Calculated properties

Formula  Symmetry  Functional  Result
SrCu9Si4  I4/mcm  DFT (r2SCAN)  nearest neighbours (Cu–Si) 2.41 Å; nearest neighbours (Cu–Cu) 2.45 Å; nearest neighbours (Sr–Cu) 3.30 Å
RbAu (rubidium auride)  Pm-3m  DFT (r2SCAN)  nearest neighbours (Rb–Au) 3.55 Å
AgTcO4F  P-1  r²SCAN+rVV10  nearest neighbours (Tc–O) 1.69 Å; nearest neighbours (Ag–F) 2.09 Å
Y4InGa12  Im-3m  DFT (r2SCAN)  nearest neighbours (Ga–Ga) 2.69 Å; nearest neighbours (In–Ga) 2.81 Å; nearest neighbours (Y–Ga) 3.09 Å
SrNbV2O8  P-3m1  r²SCAN+U  nearest neighbours (V–O) 1.64 Å; nearest neighbours (Nb–O) 1.99 Å; nearest neighbours (Sr–O) 2.66 Å
Mn2CoIn  Imm2  DFT (r2SCAN)  nearest neighbours (Mn–Co) 2.55 Å; nearest neighbours (Co–In) 2.69 Å; nearest neighbours (Mn–Mn) 2.70 Å
Y12Co5Ge  Immm  DFT (r2SCAN)  nearest neighbours (Co–Co) 2.16 Å; nearest neighbours (Y–Co) 2.76 Å; nearest neighbours (Y–Ge) 3.33 Å
WMo2Te2Se4  P3m1  r²SCAN+rVV10  nearest neighbours (Mo–Se) 2.54 Å; nearest neighbours (W–Te) 2.70 Å
Ra2OCl2  Ibam  r²SCAN+rVV10  nearest neighbours (Ra–O) 2.56 Å; nearest neighbours (Ra–Cl) 3.28 Å
MnGa2  P4/mmm  DFT (r2SCAN)  nearest neighbours (Mn–Ga) 2.53 Å
TlCaCeBr6  P-31c  r²SCAN+U  nearest neighbours (Ca–Br) 2.90 Å; nearest neighbours (Ce–Br) 2.93 Å; nearest neighbours (Tl–Br) 3.34 Å
YP5O14 (yttrium pentaphosphate)  C2/c  DFT (r2SCAN)  nearest neighbours (P–O) 1.46 Å; nearest neighbours (Y–O) 2.28 Å
Y2Pd6P3  P-62m  DFT (r2SCAN)  nearest neighbours (Pd–P) 2.33 Å; nearest neighbours (Y–Pd) 2.93 Å
MnFeAs  Pnma  DFT (r2SCAN)  nearest neighbours (Fe–As) 2.42 Å; nearest neighbours (Mn–As) 2.56 Å
CaNi2Zn3  P6/mmm  DFT (r2SCAN)  nearest neighbours (Ni–Zn) 2.47 Å; nearest neighbours (Ca–Ni) 3.01 Å
Y6RhTe2  Pnma  r²SCAN+rVV10  nearest neighbours (Y–Rh) 2.90 Å; nearest neighbours (Y–Te) 3.05 Å
YVSe2S2  P-1  r²SCAN+rVV10  nearest neighbours (V–S) 2.15 Å; nearest neighbours (V–Se) 2.23 Å; nearest neighbours (Y–S) 2.76 Å
Au2Zn3Al  Cmcm  DFT (r2SCAN)  nearest neighbours (Zn–Zn) 2.44 Å; nearest neighbours (Au–Zn) 2.58 Å; nearest neighbours (Zn–Al) 2.68 Å
MnFeZn2  I4/mmm  DFT (r2SCAN)  nearest neighbours (Mn–Fe) 2.64 Å; nearest neighbours (Zn–Zn) 2.64 Å
K2SrV4O12  P4/nbm  DFT (r2SCAN)  nearest neighbours (V–O) 1.64 Å; nearest neighbours (Sr–O) 2.60 Å; nearest neighbours (K–O) 2.71 Å
Ca2Ru5Ga9  I4/mmm  DFT (r2SCAN)  nearest neighbours (Ru–Ga) 2.41 Å; nearest neighbours (Ca–Ga) 2.96 Å
Na4V2(PO4)3  Cc  r²SCAN+U  nearest neighbours (P–O) 1.53 Å; nearest neighbours (V–O) 2.03 Å; nearest neighbours (Na–O) 2.38 Å
Zr5NiZn4  P4/mmm  DFT (r2SCAN)  nearest neighbours (Zr–Ni) 2.80 Å; nearest neighbours (Zr–Zn) 2.87 Å
BaCa2Zn  I4/mmm  DFT (r2SCAN)  nearest neighbours (Ca–Zn) 3.29 Å; nearest neighbours (Ba–Zn) 3.38 Å; nearest neighbours (Ca–Ca) 3.92 Å
SrCu2  C2/m  DFT (r2SCAN)  nearest neighbours (Cu–Cu) 2.45 Å; nearest neighbours (Sr–Cu) 3.03 Å
K3PuSb2Te6  C2/m  r²SCAN+rVV10  nearest neighbours (Sb–Te) 3.09 Å; nearest neighbours (Pu–Te) 3.15 Å; nearest neighbours (K–Te) 3.46 Å
BaBi2  P21/m  r²SCAN+rVV10  nearest neighbours (Bi–Bi) 3.08 Å; nearest neighbours (Ba–Bi) 3.60 Å
YbAu3Al7  R-3c  DFT (r2SCAN)  nearest neighbours (Au–Al) 2.58 Å; nearest neighbours (Yb–Au) 3.23 Å
Sc2GaSi  Amm2  DFT (r2SCAN)  nearest neighbours (Ga–Si) 2.48 Å; nearest neighbours (Sc–Si) 2.81 Å; nearest neighbours (Sc–Ga) 2.82 Å
MgPdAs  F-43m  DFT (r2SCAN)  nearest neighbours (Mg–Pd) 2.61 Å; nearest neighbours (Pd–As) 2.61 Å
ScMn6Al6  Imm2  DFT (r2SCAN)  nearest neighbours (Mn–Mn) 2.48 Å; nearest neighbours (Mn–Al) 2.58 Å; nearest neighbours (Sc–Al) 2.94 Å
TaVCo  Amm2  DFT (r2SCAN)  nearest neighbours (V–Co) 2.34 Å; nearest neighbours (V–V) 2.40 Å; nearest neighbours (Ta–Co) 2.77 Å